First-principles data

Formula, Symmetry, System, Method, Remark, Result
Ag2PtF6, R-3, -, HSE06 hybrid DFT, -, calculated layer band gap 4.32 eV
TaOI2, C2/m, -, r²SCAN+rVV10, -, calculated layer band gap 1.24 eV; calculated layer least direct gap 1.38 eV; calculated layer band gap with spin-orbit coupling 1.20 eV
monoclinic C2H3CuN4, #14, -, HSE06 hybrid DFT, -, calculated layer band gap 3.92 eV
monoclinic WTa3Se8, #8, -, r²SCAN+rVV10, -, calculated layer band gap 0.00 eV
orthorhombic tungsten difluoride dioxide, #26, -, HSE06 hybrid DFT, "The exfoliation energy lies outside the usual range, so it may be wrong", calculated layer band gap 3.80 eV
monoclinic arsenic trioxide, #4, layer: kind 1 of 2, HSE06 hybrid DFT, -, calculated layer band gap 5.02 eV
rhombohedral CoGeTe3, #148, -, HSE06 hybrid DFT, -, calculated layer band gap 0.99 eV
triclinic C6H10MnN8O, #2, -, r²SCAN+rVV10, -, calculated layer band gap 1.53 eV; calculated layer least direct gap within one spin 1.64 eV
triclinic C12H40As2Mn3N8S8, #2, -, HSE06 hybrid DFT, -, calculated layer band gap 2.55 eV
hexagonal indium monoselenide, #187, -, HSE06 hybrid DFT, -, calculated layer band gap 2.43 eV
rhombohedral PaOI, #166, -, HSE06 hybrid DFT, -, calculated layer band gap 0.85 eV
monoclinic ordered Bi2Te1.5Se1.5, #8, -, HSE06 hybrid DFT, -, calculated layer band gap 1.32 eV
GaVI4, P2/m, -, r²SCAN+U+rVV10, -, calculated layer band gap 0.00 eV
Tl6TeS2, P31m, -, HSE06 hybrid DFT, -, calculated layer band gap 1.98 eV
PtTeSe, P21/m, -, HSE06 hybrid DFT, -, calculated layer band gap 1.31 eV
trigonal InGeTe3, #162, -, HSE06 hybrid DFT, -, calculated layer band gap 1.62 eV
orthorhombic barium hypophosphite, #68, -, r²SCAN+rVV10, -, calculated layer band gap 6.07 eV; calculated layer least direct gap 6.08 eV
monoclinic Nb3I7Br, #8, -, HSE06 hybrid DFT, -, calculated layer band gap 1.00 eV
triclinic C8H8Cu2Mo4N4O13, #2, -, HSE06 hybrid DFT, -, calculated layer band gap 2.04 eV
Nb2Se3, P21/m, -, r²SCAN+rVV10, -, calculated layer band gap 0.00 eV
rhombohedral hafnium nitride bromide, #166, -, HSE06 hybrid DFT, -, calculated layer band gap 3.02 eV
Y2GeCl8, C2/m, -, r²SCAN+rVV10, -, calculated layer band gap 3.30 eV; calculated layer least direct gap 3.43 eV
orthorhombic AgTlTeO3, #45, -, r²SCAN+rVV10, -, calculated layer band gap 2.80 eV; calculated layer least direct gap 2.83 eV; calculated layer band gap with spin-orbit coupling 2.63 eV
rhombohedral GeSbTe3, #160, -, r²SCAN+rVV10, -, calculated layer band gap 0.00 eV